{"formula": "β-Si3N4", "sg": "P63/m", "case": "C on Si's site next to Hf on Si's site, charge 0, C1 but nearly Cs symmetry", "xc": "HSE06 at r2SCAN's lattice", "defect bond length d_C-N (shortest) [Å]": 1.347}
{"formula": "alpha-Al2O3", "case": "Sb_Al center, atoms exchanged with reservoirs of the pure elements", "xc": "HSE06 hybrid DFT", "remark": "not checked against measurements", "charge-state -4 formation energy (EF at the VB maximum) [eV]": 38.13}
{"formula": "amorphous In-Ga-Zn oxide (In:Ga:Zn = 3:1:2)", "case": "In atom (bonded to 5 O at 2.11 to 2.29 Å), defect-free, quenched sample 3", "xc": "r2SCAN with semicore states", "remark": "such values missed their lab check, which had only other elements; a learned potential made the glass", "nuclear quadrupole interaction constant C_Q(¹¹⁵In) [MHz]": 173}
{"formula": "gaseous NbBr4⁻", "case": "triplet, anion of: niobium tetrabromide", "xc": "B2GP-PLYP-D3(BJ)//ωB97X-D3(BJ)", "remark": "the singlet is spin-contaminated, so the true gap is probably about twice this", "singlet–triplet electronic energy gap (ES − ET) [eV]": 0.37}
{"formula": "w-AlN:(Be,O) with Be substituting 2.08% of cations and O substituting 2.08% of anions", "case": "no applied stress, one quasirandom Al47BeN47O supercell, lowest-energy route found for polarity inversion of 48 f.u., path unconstrained", "xc": "DFT-LDA", "remark": "not checked against measurements", "energy barrier for polarization reversal [meV per formula unit]": 92.4}
{"formula": "amorphous SiO2 with 4.1 Si-CH3 groups/nm²", "case": "Hf atom (bonded to 4 Cl, and to 2 O of the surface) of intact adsorbed HfCl4, adsorbed at an areal density of 0.69/nm²", "xc": "PBEsol ΔSCF on r2SCAN+rVV10 geometries", "remark": "its lab check passed, but had no case like this; one small patch, and a learned potential made the glass; its calibration, in a metal, may not carry over; at best metastable, as a reacted form is lower; less sure for a transition metal in a compound", "EB(Hf 4f7/2) (adsorbate-free surface E_vac = 0, calibrated to one experimental line) [eV]": 21.77}
{"formula": "N adatom on clean RuAl(110)", "case": "areal density of adsorbates: 1.00 nm⁻²", "xc": "rev-vdW-DF2", "remark": "the same calculation in r2SCAN+rVV10 missed its lab check", "adsorbate binding energy Eb (more negative = stronger binding) [eV]": -6.07, "adsorption energy relative to ½ N2 [eV]": -0.91}
{"formula": "gas-phase reaction Zn(NEtMe)2 + H2O → Zn(NEtMe)(OH) + HNEtMe", "xc": "CCSD(T)//PBE0-D3(BJ)", "remark": "not checked against measurements; the saddle lies below the separated products; the reactants first form a complex; the barrier from the reactants' complex may be much higher", "enthalpy of activation, ΔH‡, at T = 298 K for a single step, with separated reactants as the zero of enthalpy [kJ mol⁻¹]": -30.4}
{"formula": "the aqueous cleavage of the Y-O bond of YF2(H2O)-OY(OH)2(H2O) (a cluster model of Y2O3) by HCl", "case": "3 further explicit waters, etchant at 1 mol/L, its parts already together, a path on which the metal first binds the new group", "xc": "ωB97M-V/C-PCM//B3LYP-D4", "remark": "this method missed its lab check; in ωB97M-V/SMD it lies below a neighboring minimum, so is no barrier from that side; includes the metal's uptake of water; the metal may hold too few waters; forms with a further bridge, which can be much lower, were left out", "ΔG(isolated reactants → transition state 2) for cleavage of the Y–O bond at 25 °C [kJ mol⁻¹]": -173.2}
{"formula": "coherently strained Al on Zn(0001)", "case": "3 atomic layers", "xc": "r2SCAN+rVV10", "work function Φ [eV]": 3.99, "shortest distance between the first layer and substrate Zn atoms [Å]": 2.86, "magnitude of the Hirshfeld spin moment per top-layer atom [μB]": 0.00}
{"formula": "a 3-layer stack of InSe in AbbA BaaB AbbA stacking", "case": "sites lettered from the bottom, anions in capitals", "xc": "DFT-LDA", "remark": "not checked against measurements", "vacuum-aligned VBM (upper-side vacuum) [eV]": -5.672, "EC − E_vac,top [eV]": -4.815}
{"formula": "amorphous multicomponent oxide with In, Ga and Zn cations in a mole ratio of 4:2:3", "case": "In atom (bonded to 5 O; 3.96 Å from the defect) at an O vacancy holding one H (charge -1; as H on metal; the missing O was bonded to 2 In and 1 Ga; nearest metals In at 1.9 Å, In at 2.1 Å, Ga at 2.9 Å, In at 3.1 Å and Ga at 3.2 Å)", "xc": "HSE06 on r2SCAN geometries", "remark": "such values missed their lab check, which had only other elements; a learned potential made the glass; it may ionize in a larger cell; metals trap two of the electrons, and in HSE06 such forms are almost never as stable as charge +1; includes a lasting rearrangement of the glass; the sign means little, as η is near 1", "nuclear quadrupole interaction constant C_Q(¹¹⁵In) [MHz]": 160}
{"formula": "clean silicon (001) 2×1 surface with SB steps of the rebonded type", "case": "reaction Si3H8(g) → SiH(SiH3)2* + H* (dissociative adsorption) at the two atoms of the upper terrace's last dimer (bare Si and bare Si), lateral cell area of 4.73 nm²", "xc": "transition-state theory on r2SCAN+rVV10", "remark": "this method missed its lab check on barriers; the steps were kept buckled, though a level form with spins is lower in some methods", "common logarithm of the rate constant in s⁻¹ for the adsorbed reactant to cross the barrier at 800 °C": 10.2, "common logarithm of the rate constant in s⁻¹ for the adsorbed reactant to cross the barrier at 1000 °C": 10.6}
{"formula": "amorphous InGaZnO4 (cooled at 270 K/ps)", "case": "O atom (bonded to 1 Ga and 3 Zn; 3.91 Å from the defect) at an O vacancy holding one H (charge +1; as H on metal; the missing O was bonded to 2 In, 1 Ga and 1 Zn; nearest metals In at 2.0 Å, Zn at 2.2 Å, In at 2.8 Å, Ga at 3.3 Å and Ga at 3.5 Å)", "xc": "r2SCAN meta-GGA", "remark": "such values missed their lab check; a learned potential made the glass; includes a lasting rearrangement of the glass", "¹⁷O quadrupole coupling C_Q (eQV_zz/h) [MHz]": -3.63, "EFG asymmetry parameter η": 0.12}
{"formula": "amorphous multicomponent oxide with In, Ga and Zn cations in a mole ratio of 1:3:6", "case": "O atom (bonded to 2 Ga and 2 Zn; 3.01 Å from the defect) at an O vacancy holding one H (charge -1; as H on metal; the missing O was bonded to 1 In and 2 Zn; nearest metals Zn at 1.8 Å, In at 2.1 Å, Zn at 2.8 Å, Zn at 2.8 Å and Zn at 3.0 Å)", "xc": "r2SCAN meta-GGA", "remark": "not checked against measurements; a learned potential made the glass; it may ionize in a larger cell; metals trap two of the electrons, and in HSE06 such forms are almost never as stable as charge +1; without the cell's charged background, about 0.2 eV higher per unit of positive charge; with the core hole its sign may differ", "O 1s binding energy shift in the initial-state approximation, relative to the O mean in the pristine film [eV]": 0.58, "O 1s binding energy shift without final-state effects, relative to the same atom in the absence of the defect [eV]": 0.06}
{"formula": "the reaction CH3CO* → CH3C* + O* on Rh(211)", "xc": "harmonic transition-state theory on r2SCAN+rVV10//rev-vdW-DF2", "remark": "the same calculation in rev-vdW-DF2 missed its lab check on barriers; the slab's lower magnetic state isn't used", "log10(kf/s⁻¹) at 200 °C": 3.7, "log10(kf/s⁻¹) at 300 °C": 5.0, "log10(kf/s⁻¹) at 400 °C": 6.0, "log10(k_rev/s⁻¹) at 300 °C, per site at unit coverages": 3.3}